Calculated properties

orthorhombic In₃AlAs₄ (space group Amm2) by mBJ => calculated band gap 0.74 eV
monoclinic Ga₃AlO₆ (space group Cm), at 2.5 GPa by GFN1-xTB (tight binding) => volume 10.8 Å³/atom
Nb2CuAl (space group Pmmm) by WC => formation energy -0.13 eV/atom
monoclinic HfZrS₄ (space group P2/m), -1% biaxial strain in the (100) plane by SevenNet-0+D3(BJ) (machine-learned potential) => energy relative to the unstrained cell 2.124 meV/atom, mean in-plane stress, positive in tension -1.589 GPa
rhombohedral CuCo₃ (space group R3̄m) by DFT (PBE) => calculated band gap 0.00 eV
tetragonal Ga₃Al₂As₃Sb₂ (space group I4̄m2), -0.75% uniaxial strain along [110] by DFT (PBE) => mean transverse strain 0.232 %
Pt7NiGe3Si5 (space group Pm) by DFT (PBEsol) => volume 15.0 Å³/atom
cubic KBaTiBiO₆ (space group F4̄3m), at 12 GPa by DFT (PBE) => mean electron effective mass 0.35 m_e
Mg3FeCr8O16 (space group Cm) by PBE+U => formation energy -2.52 eV/atom
monoclinic Pt₂CoNi (space group P2/m) by DFT (PBEsol) => volume 13.0 Å³/atom
Hf2GeSiO8 (space group Cmm2) by DFT (PBEsol) => hole mass (harmonic mean over directions) 2.031 m_e
tetragonal Mg₃ZnO₄ (space group P4/mmm) by PBE+D3(BJ) => energy relative to the P3m1 structure -88.17 meV/atom
rhombohedral Ti₂CN (space group R3̄m), +2% biaxial strain in the (0001) plane by DFT (PBEsol) => density of states within about 0.2 eV of the Fermi level 0.325 states/eV per atom, mean Fermi velocity 5.935 10⁵ m/s, energy relative to the unstrained cell 13.75 meV/atom, mean in-plane stress, positive in tension 11.38 GPa
RhCo3 (space group P21/m), -4.5% biaxial strain in the (100) plane, other dimensions held by DFT (LDA) => mean distance to the nearest neighbour 2.338 Å, shortest distance from Rh to its first shell of neighbours 2.345 Å, longest distance from Rh to its first shell of neighbours 2.572 Å
tetragonal PtHgPb₄ (space group I422) by DFT (PBE) => density of states within about 0.2 eV of the Fermi level 0.411 states/eV per atom
orthorhombic Ta₂O₅ (space group Pmmn) by DFT (PBE) => density 7.399 g/cm³, mean distance to the nearest neighbour 1.923 Å, lattice constant a 3.870 Å, lattice constant b 13.13 Å, lattice constant c 3.905 Å, shortest distance from Ta to another atom 1.885 Å; vs experimental value: Ta2O5 (α, tetragonal): density = 8.37 g/cm³
orthorhombic SnGeSi₂O₈ (space group Immm), at 6 GPa by DFT (PBEsol) => static dielectric constant 12.9
trigonal PbTaCSn (space group P3m1) by DFT (LDA) (remark: doubtful: it includes the strain energy of another functional's geometry) => formation energy 0.60 eV/atom
ZrSe2 (space group P-3m1) by PBE+D3(BJ) (remark: without LO-TO splitting) => highest zone-center phonon frequency 250 cm-1
cubic Ba₂ZrRuO₆ (space group Fm3̄m) by SCAN => net magnetic moment 0.00 μB/atom
orthorhombic Ba₃Ti₂O₇ (space group Fmm2), +1% biaxial strain in the (001) plane by r2SCAN+rVV10 => calculated smallest direct gap 2.674 eV
trigonal TiSn₂SSe₅ (space group P3m1), -1.5% uniaxial strain along [11-20] by DFT (LDA) => volume 22.6 Å³/atom
Ni4AgAuSn2 (space group P4/mmm), +0.75% biaxial strain in the (001) plane by MACE-MPA-0 (machine-learned potential) => volume 14.8 Å³/atom
orthorhombic CoB (space group Pnma), -3.6% uniaxial strain along [100] by DFT (PBEsol) => longest distance from B to its first shell of neighbours 2.107 Å, mean transverse strain 1.147 %
cubic CsRbPtCl₆ (space group F4̄3m) by HSE06@PBE => calculated smallest direct gap 3.365 eV
monoclinic AuAg₂Cu₂In₇ (space group P2), -3% biaxial strain in the (001) plane by DFT (PBEsol) => density of states within about 0.4 eV of the Fermi level 0.350 states/eV per atom, mean in-plane stress, positive in tension -3.334 GPa
orthorhombic Cu₃NbSe₂S₂ (space group Cmm2), +0.5% biaxial strain in the (001) plane by GLLB-SC => mean electron effective mass 1.10 m_e
cubic C (space group Fd3̄m), +1.5% biaxial strain in the (111) plane by DFT (PBE) => lowest optical phonon at the zone centre (negative if imaginary) 1240 cm⁻¹, mean electronic relative permittivity 5.910, long-wavelength refractive index (mean over directions) 2.431, birefringence (extraordinary less ordinary index) -0.041; vs experimental value: unstrained C (diamond, Fd-3m): electronic permittivity = 5.7, refractive index = 2.42 (visible light); unstrained C (graphite, P63/mmc): size of the birefringence = 0.5 (single crystal)
CoRhAl (space group P3m1) by SevenNet-0 (machine-learned potential) => volume 13.5 Å³/atom
Bi₃AsSeSTe₄, 2D sheet by PBE0@PBE => calculated smallest direct gap 2.065 eV
rhombohedral V₃S₂ (space group R32) by WC => density of states within about 0.2 eV of the Fermi level 1.224 states/eV per atom
orthorhombic Al₄PAs₃ (space group Pmm2), +1.5% biaxial strain in the (001) plane by r2SCAN+D3(BJ) => hole mass (harmonic mean over directions) 0.282 m_e